{"formula": "CdHg3Zn4Se8", "sg": "P3m1", "xc": "B1WC", "calculated energy band gap [eV]": 0.66}
{"formula": "tetragonal AlPt2Mg", "sg": "No. 123", "xc": "HISS", "lowest zone-centre optic mode frequency (negative when imaginary) [cm⁻¹]": 77.42}
{"formula": "WO2", "sg": "Fm-3m", "xc": "SOGGA", "density of states within about 0.4 eV of the Fermi energy [states/eV per atom]": 1.218}
{"formula": "monoclinic AuLaSe2", "sg": "No. 12", "case": "(001) in-plane biaxial strain of -1%", "xc": "optB86b-vdW", "total energy per atom referenced to zero strain [meV/atom]": 0.965, "⟨σ∥⟩ (tension positive) [GPa]": -0.501}